First-principles data

Cu2MgSnS4 (space group I-42m) by r²SCAN+rVV10 → lowest Γ-point optical vibrational wavenumber 73 1/cm, highest optical phonon frequency for q → 0 including the nonanalytic term 378 1/cm, largest principal static dielectric constant 10.0
Ba₂Cu(AsO₄)₂ (space group No. 12) by DFT-r2SCAN → lowest Γ-point optical vibrational wavenumber 64 1/cm
Zn₂Fe₃CrO₈ (space group No. 166) by r²SCAN+U → lowest Γ-point optical vibrational wavenumber 124 1/cm
ZnNiFe₄O₈ (space group No. 216) by r²SCAN+U → lowest Γ-point optical vibrational wavenumber 122 1/cm
sulvanite-type Cu3TaSe4 (space group P-43m) by r²SCAN+rVV10 → lowest Γ-point optical vibrational wavenumber 74 1/cm, highest optical phonon frequency for q → 0 including the nonanalytic term 285 1/cm, Pekar factor 1/ε∞ − 1/ε_0 0.0053
ZnIn₂SnP₄ (space group No. 121) by r²SCAN+rVV10 → lowest Γ-point optical vibrational wavenumber 75 1/cm, highest optical phonon frequency for q → 0 including the nonanalytic term 359 1/cm
Cu₂Ga₂TeS₃ (space group No. 5) by r²SCAN+rVV10 → lowest Γ-point optical vibrational wavenumber 71 1/cm, highest optical phonon frequency for q → 0 including the nonanalytic term 370 1/cm, mean polar phonon frequency 232 1/cm
Gd6WO12 (space group R-3) by DFT-r2SCAN → lowest Γ-point optical vibrational wavenumber 85 1/cm
Gd₂Mo₂O₇ (space group No. 88) by r²SCAN+U → lowest Γ-point optical vibrational wavenumber 49 1/cm
defect chalcopyrite ZnGa2Te4 (space group I-4) by r²SCAN+rVV10 → lowest Γ-point optical vibrational wavenumber 61 1/cm, highest optical phonon frequency for q → 0 including the nonanalytic term 226 1/cm, Pekar factor 1/ε∞ − 1/ε_0 0.0242
YCrGeO₅ (space group No. 55) by r²SCAN+U → lowest Γ-point optical vibrational wavenumber 108 1/cm
GaSn2Bi (space group R3m) by r²SCAN+rVV10 → lowest Γ-point optical vibrational wavenumber 30 1/cm, ω_max(Γ) without LO-TO splitting 207 1/cm
beta-GeSe2 (space group P21/c) by r²SCAN+D4 → lowest Γ-point optical vibrational wavenumber 17 1/cm, highest optical phonon frequency for q → 0 including the nonanalytic term 335 1/cm, out-of-plane static dielectric constant 5.18
Y₃GaO₆ (space group No. 36) by r²SCAN+rVV10 → lowest Γ-point optical vibrational wavenumber 94 1/cm, highest optical phonon frequency for q → 0 including the nonanalytic term 700 1/cm
Gd₂MoO₆ (space group No. 142) by r²SCAN+U → lowest Γ-point optical vibrational wavenumber 35 1/cm
LiMnTiO₄ (space group No. 15) by DFT-r2SCAN → lowest Γ-point optical vibrational wavenumber 13 1/cm
alpha-MnMoO₄ by r²SCAN+U → lowest Γ-point optical vibrational wavenumber 20 1/cm
BaFeF₄ (space group No. 36) by r²SCAN+rVV10 → lowest Γ-point optical vibrational wavenumber 64 1/cm
Sr₃Ge₂P₄ (space group No. 14) by r²SCAN+rVV10 → lowest Γ-point optical vibrational wavenumber 48 1/cm, highest optical phonon frequency for q → 0 including the nonanalytic term 377 1/cm, largest principal static dielectric constant 16.1
alpha-GaGeTe by r²SCAN+D4 → lowest Γ-point optical vibrational wavenumber 41 1/cm, highest optical phonon frequency for q → 0 including the nonanalytic term 297 1/cm, largest principal static dielectric constant 13.26
Sr₃Ge₂As₄ (space group No. 14) by r²SCAN+rVV10 → lowest Γ-point optical vibrational wavenumber 39 1/cm, highest optical phonon frequency for q → 0 including the nonanalytic term 281 1/cm, largest principal static dielectric constant 17.0
Mo₂O₃ (space group No. 167) by r²SCAN+U → lowest Γ-point optical vibrational wavenumber 180 1/cm
bunsenite (NiO) by r²SCAN+U → lowest Γ-point optical vibrational wavenumber 390 1/cm
Ag₂CdSiSeS₃ (space group No. 8) by r²SCAN+rVV10 → lowest Γ-point optical vibrational wavenumber 31 1/cm, highest optical phonon frequency for q → 0 including the nonanalytic term 533 1/cm